Q: What does r2SCAN+rVV10 with HSE06 band edges give for the 2D heterostructure MoxW1−xSe2 (x = 0.75)/MoSTe?
A: The electron barrier from MoSTe into Mo0.75W0.25Se2 is -0.404 eV.

Task: estimate the r2SCAN with HSE06 band edges result for the interface between Sb and AlP(001) (remark: this method failed a lab check: a barrier's change between two contacts on one III–V crystal; this method failed a lab check: a barrier's change between two nitrides or other such compounds on Si or Ge).
Answer: Schottky barrier height for electrons 0.644 eV and Schottky barrier height for holes 1.61 eV

Q: What does r2SCAN+rVV10 with HSE06 band edges give for R-3c Al2O3(01-12) on F-43m BeS(110)?
A: The hole barrier from Al2O3 into BeS is -2.96 eV and the electron barrier from BeS into Al2O3 is 1.15 eV.

Task: estimate the r2SCAN+rVV10 result for P6222 NbSi2(0001) on Fd-3m Ge(100), fit 3.
Answer: minimum interfacial distance 2.39 Å and interfacial dipole -0.614 eV

Task: estimate the r2SCAN+rVV10 with HSE06 band edges result for GaAs(100) grown on orthorhombic perovskite BaTiO3(100), lattice match 2.
Answer: hole barrier from GaAs into BaTiO3 2.79 eV and electron barrier from BaTiO3 into GaAs 0.584 eV

Q: What does r2SCAN+rVV10 with HSE06 band edges give for ZnGeN2(010) grown on SbI3(10-11)?
A: The hole barrier from ZnGeN2 into SbI3 is -0.292 eV and the electron barrier from SbI3 into ZnGeN2 is 0.783 eV.

Task: estimate the r2SCAN result for trigonal MnFeN2 (#164).
Answer: compression modulus 200 GPa

Q: What does r2SCAN give for Mo2Ni3P (Fd-3m) (remark: the magnetic order is undecided)?
A: The total magnetic moment per atom is 0.11 Bohr magnetons per atom.

Task: estimate the r2SCAN+rVV10 result for NaCl(100)/SrF2(110).
Answer: W_sep 0.626 J m-2, minimum interfacial distance 2.38 Å and interfacial dipole 1.62 eV

Task: estimate the r2SCAN result for monoclinic YSc3O (#14).
Answer: heat of formation -1.21 eV per atom

Q: What does r2SCAN+rVV10 give for BeTe(110)/cubic GaN(110)?
A: The W_sep is 1.13 J m-2, the minimum interfacial distance is 1.57 Å and the interfacial dipole is 0.345 eV.

Task: estimate the HSE06 with spin–orbit coupling result for In0.125Ga0.875As0.8125P0.1875/AlP on GaAs(001).
Answer: electron barrier from In0.125Ga0.875As0.8125P0.1875 into AlP -0.275 eV, hole barrier from In0.125Ga0.875As0.8125P0.1875 into AlP 0.859 eV, computed Eg(In0.125Ga0.875As0.8125P0.1875) 1.30 eV and computed Eg(AlP) 1.89 eV

Q: What does r2SCAN with HSE06 band edges give for C49-TiSi2 on GaSb(110) (remark: this method failed a lab check: a barrier's change between two contacts on one III–V crystal; this method failed a lab check: a barrier's change between two nitrides or other such compounds on Si or Ge)?
A: The Schottky barrier height for electrons is 0.216 eV and the Schottky barrier height for holes is 0.321 eV.

Q: What does r2SCAN+rVV10 give for tetragonal MoO2(100)/CuAlS2(103) (remark: this method failed a lab check: work of separation)?
A: The W_sep is 1.59 J m-2.

Q: What does r2SCAN+rVV10 give for NiSb(10-11)/SrS(100)?
A: The minimum interfacial distance is 2.12 Å and the interfacial dipole is 1.26 eV.

Task: estimate the a dielectric-dependent hybrid with spin–orbit coupling result for β-Al0.25Ga1.75O3/β-Al1.5In0.5O3 on β-Al0.75Ga1.25O3(010) (remark: this method failed a lab check: barrier for holes).
Answer: hole barrier from β-Al0.25Ga1.75O3 into β-Al1.5In0.5O3 0.250 eV

Q: What does r2SCAN+rVV10 with HSE06 band edges give for Fm-3m Xe(100) on P-3m1 Mg3Sb2(10-11)?
A: The hole barrier from Xe into Mg3Sb2 is -4.72 eV and the electron barrier from Mg3Sb2 into Xe is 1.73 eV.

Q: What does r2SCAN+rVV10 give for Pmmn TaNi3(100) on Pnma GeSe(100) (remark: this method failed a lab check: work of separation)?
A: The W_sep is 1.95 J m-2.

Task: estimate the r2SCAN+rVV10 with HSE06 band edges result for CsF(100) grown on Ba2PdF6(100).
Answer: hole barrier from CsF into Ba2PdF6 -1.31 eV and electron barrier from Ba2PdF6 into CsF 2.01 eV

Q: What does r2SCAN+rVV10 give for I-42m Cu2CdSnTe4(001) on Fm-3m PbS(100)?
A: The W_sep is 0.563 J m-2, the minimum interfacial distance is 2.27 Å and the interfacial dipole is 0.709 eV.

Q: What does r2SCAN+rVV10 give for P63/mmc NiSb(10-10) on R-3c Al2O3(01-12), fit 2 (remark: this method failed a lab check: work of separation)?
A: The W_sep is 0.419 J m-2.

Task: estimate the r2SCAN+rVV10 with HSE06 band edges result for MgF2(100) grown on Na4OI2(001).
Answer: hole barrier from MgF2 into Na4OI2 -5.33 eV and electron barrier from Na4OI2 into MgF2 0.577 eV

Q: What does r2SCAN+rVV10 with HSE06 band edges give for CaI2(0001) grown on GaSe(0001) [P6_3/mmc]?
A: The hole barrier from CaI2 into GaSe is -1.42 eV and the electron barrier from GaSe into CaI2 is 1.07 eV.

Task: estimate the r2SCAN+rVV10 result for Ti(10-10)/BaS(100).
Answer: minimum interfacial distance 2.44 Å and interfacial dipole 1.86 eV